As1 In1 (No. 216) (under uniaxial compression along [111], all other stress components relaxed) was studied in DFT (r2SCAN), where its true compressive stress (at 0.8% compressive strain) equals 0.74 GPa, its true compressive stress (at 2% compressive strain) equals 1.92 GPa, its true compressive stress (at 4% compressive strain) equals 3.79 GPa, its true compressive stress (at 6% compressive strain) equals 5.57 GPa, its true compressive stress (at 8% compressive strain) equals 7.33 GPa and its true compressive stress (at 10% compressive strain) equals 8.93 GPa.
Within DFT (r2SCAN), Rh (No. 225) (under uniaxial compression along [110], all other stress components relaxed) is found to have a true compressive stress (at 0.8% compressive strain) of 3.61 GPa, a true compressive stress (at 2% compressive strain) of 9.63 GPa, a true compressive stress (at 4% compressive strain) of 21.3 GPa, a true compressive stress (at 6% compressive strain) of 34.9 GPa, a true compressive stress (at 8% compressive strain) of 50.4 GPa and a true compressive stress (at 10% compressive strain) of 68.0 GPa.
Within RPBE, Al3 Nb1 (No. 139) (D0₂₂ structure, compressive loading in the [100] direction, remaining stresses relaxed) is found to have a true compressive stress (at 0.8% compressive strain) of 1.61 GPa, a true compressive stress (at 2% compressive strain) of 4.06 GPa, a true compressive stress (at 4% compressive strain) of 8.21 GPa, a true compressive stress (at 6% compressive strain) of 12.3 GPa, a true compressive stress (at 8% compressive strain) of 16.1 GPa and a true compressive stress (at 10% compressive strain) of 19.3 GPa.